CdMgZn2Te4 in Pm was studied in HSE06 (remark: doubtful: it includes the strain energy of another functional's geometry), where its energy of mixing ΔE_mix (reference states: CdZn3Te4 and CdMg3Te4, both in space group Pm) equals 10.96 meV per atom.